Calculated properties

hcp Cu in P63/mmc, (0001) surface, 22.7 Å film by DFT-r2SCAN → mean nearest-neighbor separation 2.528 Å, geometric slab thickness excluding atomic radii 20.66 Å, closest atom–atom distance 2.520 Å
In$_{2}$GaAl$_{2}$As$_{5}$ (010) surface in No. 8, thickness t = 6.2 Å by DFT-PBEsol → mean nearest-neighbor separation 2.482 Å, geometric slab thickness excluding atomic radii 4.795 Å, closest atom–atom distance 2.423 Å
fluorite-type CoSi$_{2}$ (111) surface in No. 225, thickness t = 6.2 Å by DFT-PBEsol → mean nearest-neighbor separation 2.284 Å, geometric slab thickness excluding atomic radii 4.442 Å, closest atom–atom distance 2.276 Å
In2GaAsSb2 in P3m1, (11-20) surface, 4.5 Å film by DFT-PBE → mean nearest-neighbor separation 2.640 Å, geometric slab thickness excluding atomic radii 3.142 Å, closest atom–atom distance 2.472 Å
VNbC2 in R-3m, (10-10) surface, 3.5 Å film by DFT-PBE → mean nearest-neighbor separation 2.037 Å, geometric slab thickness excluding atomic radii 2.218 Å, closest atom–atom distance 1.989 Å
IrCoSi$_{2}$ (001) surface in No. 4, thickness t = 4.6 Å by DFT-PBE → mean nearest-neighbor separation 2.331 Å, geometric slab thickness excluding atomic radii 2.872 Å, closest atom–atom distance 2.285 Å
MgS (10$\bar{1}$0) surface in No. 186, thickness t = 10.3 Å by DFT (LDA) → mean nearest-neighbor separation 2.362 Å, geometric slab thickness excluding atomic radii 9.675 Å, closest atom–atom distance 2.279 Å
Ti$_{2}$Sb (001) surface in No. 139, thickness t = 7.4 Å by DFT-PBE → mean nearest-neighbor separation 2.773 Å, geometric slab thickness excluding atomic radii 4.370 Å, closest atom–atom distance 2.773 Å
Mg2Zn3S3Se2 in R3m, (11-20) surface, 7.9 Å film by DFT-PBEsol → mean nearest-neighbor separation 2.345 Å, geometric slab thickness excluding atomic radii 6.806 Å, closest atom–atom distance 2.236 Å
Sr2Ca2Bi2O in Imm2, (100) surface, 7.2 Å film by DFT-PBEsol → mean nearest-neighbor separation 2.691 Å, geometric slab thickness excluding atomic radii 5.115 Å, closest atom–atom distance 2.237 Å
BaGa2As2 in P21/c, (010) surface, 19.7 Å film by DFT-PBEsol → mean nearest-neighbor separation 2.615 Å, geometric slab thickness excluding atomic radii 17.84 Å, closest atom–atom distance 2.310 Å
Bi$_{2}$S$_{3}$, 2D form by DFT-PBE → mean nearest-neighbor separation 2.650 Å, thickness d from the bottommost to the topmost atom 5.631 Å, unit-cell parameter a 4.034 Å, lattice parameter b 10.41 Å, mean interatomic distance between bismuth and its 3 nearest neighbouring atoms 2.701 Å